First-principles data

| formula | symmetry | theory | result | observed |
|---|---|---|---|---|
| ZnHg₂MgTe₄ | R3m | HSE06 hybrid DFT | calculated bandgap 0.74 eV | - |
| B8 BaO | - | PET-OMAD-S (machine-learned potential) | bulk modulus 71 GPa | BaO (Fm-3m): bulk modulus = 70.7 GPa (298 K, adiabatic) |